First-principles data

GGA-PBEsol run on β-Si3N4(0001) covered with NH2 (6.0 nm⁻²) and NH (6.0 nm⁻²), band of the Si-N stretch of NH2 bonded to Si (mixed with the Si-N stretch of NH2 bonded to Hf and Si; 2 modes per cell) at the reacting site before the step N-HfCl2(NH2)* + NH3 → N-HfCl(NH2)2* + HCl (earlier: HfCl4 binds at N-H and loses Cl as HCl, then NH3 replaces the grafted group's Cl with NH2, releasing HCl), supercell cross-section 1.5 nm² (remark: not checked against measurements; less sure, as it couples to atoms that were held; rough, from few k-points) finished: infrared band strength per cell, summed over the two in-plane axes = 340 km/mol
GGA-PBEsol run on α-cristobalite SiO2(101) with 4.9 single silanols per nm², band of the Hf-Cl stretch of Cl bonded to Hf (one mode per cell) at the reacting site after the step O-HfCl3* + NH3 → O-HfCl2(NH2)* + HCl (earlier: HfCl4 binds at O-H and loses Cl as HCl), 1.6 nm² cell (remark: not checked against measurements; another conformer than in r2SCAN+rVV10; the product may have lower forms; less sure, as it couples to atoms that were held) finished: integrated IR absorption intensity per cell, polarised along the surface normal = 12 km/mol
rev-vdW-DF2 run on dimerized Si(100) slab (2×1 reconstruction, one terminal H per dimer atom), band of the C-C stretch of CH3 bonded to C (mixed with the symmetric N-C stretch of CH2 bonded to C and N; the 2nd highest in wavenumber of 3 such; one mode per cell) at the reacting site after the step Si-H* + Hf(NEt2)4 → Si-Hf(NEt2)3* + HNEt2, supercell cross-section 1.2 nm² (remark: not checked against measurements; the product may have lower forms) finished: integrated IR absorption intensity per cell, polarised along the surface normal = 0.0 km/mol
r2SCAN+rVV10 run on hydroxylated (0001) surface of α-Al2O3 at a bridging OH coverage of 15.3 nm⁻², band of the O-H stretch of OH bonded to Hf (3 modes per cell) at the reacting site before the step O-H* + O-Hf(OH)3* → (O)2Hf(OH)2* + H2O (earlier: HfCl4 binds at O-H and loses Cl as HCl, then H2O replaces the grafted group's Cl with OH, releasing HCl (three times)), supercell cross-section 1.4 nm² (remark: not checked against measurements) finished: integrated IR absorption intensity per cell, polarised along the surface normal = 54 km/mol
GGA-PBEsol run on clean Ir(111) surface, band of the Ir-H stretch of IrH bonded to 9 Ir (one mode per cell) at the reacting site after the step OH* → O* + H* (earlier: OH is adsorbed alone), supercell cross-section 1.0 nm² (remark: not checked against measurements; the product may have lower forms) finished: integrated IR absorption intensity per cell, polarised along the surface normal = 0.0 km/mol
GGA-PBEsol run on amorphous HfO2 with 6.7 OH per nm², band of the antisymmetric Hf-O stretch of OH bonded to two Hf (mixed with the bend of OH bonded to two Hf; the higher in wavenumber of 2 such; one mode per cell) at the reacting site before the step O-HfCl3* + H2O → O-HfCl2(OH)* + HCl (earlier: HfCl4 binds at O-H and loses Cl as HCl), 1.2 nm² cell (remark: not checked against measurements; one small patch, and a learned potential made the glass; less sure, as it couples to atoms that were held; rough, from few k-points) finished: infrared band strength per cell, summed over the two in-plane axes = 400 km/mol
GGA-PBEsol run on amorphous InGaZnO4 with 6.9 OH per nm², band of the Ga-O stretch of OH bonded to Ga (one mode per cell) at the reacting site after the step O-H* + SiMe3(NMe2) → O-SiMe3* + HNMe2, 1.2 nm² cell (remark: not checked against measurements; one small patch, and a learned potential made the glass; the product may have lower forms; rough, from few k-points) finished: infrared band strength per cell, summed over the two in-plane axes = 100 km/mol
r2SCAN+rVV10 run on clean Mo(110) surface, band of the antisymmetric deformation of CH3 bonded to Ga and Mo (the lower in wavenumber of 2 such; one mode per cell) at the reacting site after the step GaMe3 → GaMe2* + Me*, supercell cross-section 1.1 nm² (remark: not checked against measurements; the product may have lower forms) finished: integrated IR absorption intensity per cell, polarised along the surface normal = 0.0 km/mol
rev-vdW-DF2 run on clean Ru(0001) surface, band of the bend of CH bonded to two C and two Ru (mixed with the bend of CH bonded to two C and Ru; the highest in wavenumber of 3 such; one mode per cell) at the reacting site after the step RuCp2 → C10H9Ru* + H* (RuCp2 dissociates at a C-H bond of a ring), supercell cross-section 1.0 nm² (remark: not checked against measurements; the product may have lower forms) finished: integrated IR absorption intensity per cell, polarised along the surface normal = 0.0 km/mol